Task: estimate the GGA-PBEsol result for the band of the rock of CH2 bonded to C and N (mixed with the rock of CH3 bonded to C; 6 modes per cell) at the reacting site after the step Si-H* + Hf(NEt2)4 → Si-Hf(NEt2)3* + HNEt2 on Si(100)-(2×1), with one H on each dimer atom (1.2 nm² cell) (remark: not checked against measurements; the product may have lower forms).
Answer: out-of-plane IR intensity per cell 1.7 km/mol

Task: estimate the rev-vdW-DF2 result for the band of the rock of CH3 bonded to C (mixed with the rock of CH3 bonded to N; C-C stretch of CH3 bonded to C; the highest in wavenumber of 3 such; 5 modes per cell) at the reacting site after the step Hf(NEtMe)4 → Hf(NEtMe)3* + NEtMe* on clean Ge(100)-p(2×2) with buckled dimers (in-plane cell area of 1.3 nm²) (remark: not checked against measurements; the product may have lower forms).
Answer: out-of-plane IR intensity per cell 7.8 km/mol

Task: estimate the rev-vdW-DF2 result for the band of the rock of CH3 bonded to two Rh (the higher in wavenumber of 2 such; one mode per cell) at the reacting site before the step Me* + H* → CH4 (earlier: CH4 dissociates at a bond to H) on adsorbate-free Rh(111) (in-plane cell area of 1.0 nm²) (remark: not checked against measurements).
Answer: out-of-plane IR intensity per cell 0.5 km/mol

Q: What does GGA-PBEsol give for the band of the Si-O stretch of OH bonded to Si (mixed with the bend of OH bonded to Si; motion of the slab's own bonds; 6 modes per cell) at the reacting site before the step O-H* + SiMe3(NC4H8) → O-SiMe2(NC4H8)* + CH4 on SiO2(101) (α-cristobalite, 4.9 single silanols/nm²) (in-plane cell area of 1.6 nm²) (remark: not checked against measurements)?
A: The out-of-plane IR intensity per cell is 380 km/mol.

Task: estimate the rev-vdW-DF2 result for the band of the skeletal bend at C bonded to two C, Co and N (the 3rd highest in wavenumber of 3 such; one mode per cell) at the reacting site after the step aniline → NHPh* + H* (aniline dissociates at a bond to H) on adsorbate-free Co(0001) (in-plane cell area of 0.8 nm²) (remark: not checked against measurements; the product may have lower forms).
Answer: out-of-plane IR intensity per cell 0.7 km/mol

Q: What does rev-vdW-DF2 give for the band of the antisymmetric deformation of CH3 bonded to Si (mixed with the antisymmetric deformation of CH3 bonded to N; 3 modes per cell) at the reacting site after the step SiMe3(NMe2) → SiMe3* + NMe2* on bare MgO(100) (1.4 nm² cell) (remark: not checked against measurements; the product may have lower forms)?
A: The out-of-plane IR intensity per cell is 4.6 km/mol.

Q: What does rev-vdW-DF2 give for the band of the bend of OH bonded to three Y (the higher in wavenumber of 2 such; one mode per cell) at the reacting site before the step O-H* + SiMe3(NMe2) → O-SiMe3* + HNMe2 on hydroxyl-terminated bixbyite Y2O3(111) with 3.1 bridging OH groups per square nanometer (in-plane cell area of 1.9 nm²) (remark: not checked against measurements)?
A: The out-of-plane IR intensity per cell is 0.4 km/mol.

Q: What does rev-vdW-DF2 give for the band of the scissor of NH2 bonded to Ru and Si (one mode per cell) at the reacting site after the step Ru(dmbd)(CO)3 → Ru(dmbd)(CO)2* + CO (dmbd = 2,3-dimethylbutadiene) on β-Si3N4(0001) covered with NH2 (6.0 nm⁻²) and NH (6.0 nm⁻²) (in-plane cell area of 1.5 nm²) (remark: not checked against measurements; the product may have lower forms)?
A: The out-of-plane IR intensity per cell is 2.2 km/mol.

Task: estimate the r²SCAN+rVV10 result for the band of the antisymmetric Al-N stretch of N bonded to two Al and two C (mixed with the skeletal bend at N bonded to two Al and two C; one mode per cell) at the reacting site after the step SiMe3* → SiMe2* + Me* (earlier: SiMe3(NMe2) dissociates at its bond to NMe2) on bare Al(111) (1.1 nm² cell) (remark: not checked against measurements; the product may have lower forms).
Answer: out-of-plane IR intensity per cell 0.5 km/mol

Q: What does r²SCAN+rVV10 give for the band of the antisymmetric deformation of CH3 bonded to three Ru (4 modes per cell) at the reacting site before the step AlMe2* → AlMe* + Me* (earlier: AlMe3 monomer dissociates at its bond to Me) on bare Ru(0001) (1.0 nm² cell) (remark: not checked against measurements; one Me had left the Al atom beforehand, which the equation doesn't show; other bonds also changed, which the equation doesn't show)?
A: The out-of-plane IR intensity per cell is 0.0 km/mol.

Q: What does r²SCAN+rVV10 give for the band of the umbrella of CH3 bonded to Si (3 modes per cell) at the reacting site after the step SiMe3Cl → SiMe3* + Cl* on bare TiN(100) (in-plane cell area of 1.2 nm²) (remark: not checked against measurements; the product may have lower forms)?
A: The out-of-plane IR intensity per cell is 14 km/mol.

Q: What does rev-vdW-DF2 give for the band of the Si-O stretch of OH bonded to Si (mixed with the bend of OH bonded to Si; motion of the slab's own bonds; the lower in wavenumber of 2 such; 3 modes per cell) at the reacting site before the step O-H* + MoO2Cl2 → O-MoO2Cl* + HCl on Si0.5Ge0.5(100), with OH on each dimer's Si and H on its Ge, on alternate sides of the row (in-plane cell area of 1.2 nm²) (remark: not checked against measurements; one random arrangement of the alloy)?
A: The out-of-plane IR intensity per cell is 200 km/mol.

Q: What does GGA-PBEsol give for the band of the Si-O stretch of O bonded to Hf and Si (one mode per cell) at the reacting site after the step O-H* + SiMe3Cl → O-SiMe3* + HCl on hydroxylated m-HfO2(-111) surface (OH coverage: 2.3 nm⁻² terminal, 2.3 nm⁻² bridging) (in-plane cell area of 1.3 nm²) (remark: not checked against measurements; the product may have lower forms)?
A: The out-of-plane IR intensity per cell is 240 km/mol.

Q: What does rev-vdW-DF2 give for the band of the O-H stretch of weakly hydrogen-bonded OH bonded to two Ir (one mode per cell) at the reacting site after the step Ru(EtCp)2 → C14H17Ru* + H* (Ru(EtCp)2 dissociates at a C-H bond of an ethyl's CH3) on Ir(111) surface with a (2×2) overlayer of O in fcc hollows at 0.25 ML coverage (in-plane cell area of 1.0 nm²) (remark: not checked against measurements; the product may have lower forms)?
A: The out-of-plane IR intensity per cell is 4.5 km/mol.

Q: What does r²SCAN+rVV10 give for the band of the antisymmetric Sn-O stretch of O bonded to Mo and three Sn (mixed with the Sn-O stretch of O bonded to Mo and Sn; the lower in wavenumber of 2 such; one mode per cell) at the reacting site after the step MoO2Cl2 → MoO2Cl* + Cl* on rutile-phase SnO2(110), clean (in-plane cell area of 1.3 nm²) (remark: not checked against measurements; the product may have lower forms)?
A: The out-of-plane IR intensity per cell is 0.8 km/mol.

Q: What does r²SCAN+rVV10 give for the band of the bend of OH bonded to In and Zn (the lower in wavenumber of 2 such; one mode per cell) at the reacting site before the step O-H* + O-SiH2(NHtBu)* → (O)2SiH2* + tBuNH2 (earlier: SiH2(NHtBu)2 binds at O-H and loses NHtBu as tBuNH2) on a-InGaZnO4 surface at a coverage of 6.9 OH/nm² (in-plane cell area of 1.2 nm²) (remark: not checked against measurements; one small patch, and a learned potential made the glass; less sure, as it couples to atoms that were held)?
A: The out-of-plane IR intensity per cell is 25 km/mol.

Q: What does GGA-PBEsol give for the band of the wag of NH2 bonded to Al (mixed with the rock of NH2 bonded to Al; the 2nd highest in wavenumber of 4 such; 2 modes per cell) on AlN(0001), with NH2 on three in four of the top Al atoms and NH3 on the rest (1.0 nm² cell) (remark: not checked against measurements; the slab has an unscreened polarization field; rough, from few k-points)?
A: The infrared band strength per cell, summed over the two in-plane axes is 420 km/mol.

Task: estimate the GGA-PBEsol result for the band of the rock of CH3 bonded to Si (mixed with the bend of OH bonded to two Al; the highest in wavenumber of 3 such; 3 modes per cell) at the reacting site before the step O-SiMe3* + TiCl4 → O-TiCl3* + SiMe3Cl (earlier: SiMe3(NMe2) binds at O-H and loses NMe2 as HNMe2) on hydroxyl-terminated α-Al2O3(0001) (15.3 μ-OH/nm²) (in-plane cell area of 1.4 nm²) (remark: not checked against measurements).
Answer: out-of-plane IR intensity per cell 14 km/mol

Task: estimate the GGA-PBEsol result for the band of the O-H stretch of hydrogen-bonded OH bonded to two Zr (the higher in wavenumber of 2 such; 2 modes per cell) at the reacting site after the step O-H* + SiMe3(NMe2) → O-SiMe3* + HNMe2 on hydroxylated m-ZrO2(001) with 7.5 bridging OH/nm² (in-plane cell area of 1.1 nm²) (remark: not checked against measurements; the product may have lower forms; rough, from few k-points).
Answer: infrared band strength per cell, summed over the two in-plane axes 2500 km/mol

Task: estimate the GGA-PBEsol result for the band of the P-H stretch of PH bonded to Ga, In and P (one mode per cell) at the reacting site before the step Zn(CH3)2(g) + H* → ZnCH3* + CH4(g) (at a surface P atom; with one H on each dimer) on H-terminated In0.5Ga0.5P(001)-(2×2) (in-plane cell area of 1.3 nm²) (remark: not checked against measurements).
Answer: out-of-plane IR intensity per cell 1.4 km/mol

Q: What does GGA-PBEsol give for the band of the bend of OH bonded to Si (mixed with the Si-O stretch of OH bonded to Si; motion of the slab's own bonds; 7 modes per cell) at the reacting site after the step O-H* + HfCl4 → O-HfCl3* + HCl on OH/4H-SiC(0001) (1 ML, Si on-top sites) (in-plane cell area of 1.0 nm²) (remark: not checked against measurements; an idealized termination; the product may have lower forms)?
A: The out-of-plane IR intensity per cell is 73 km/mol.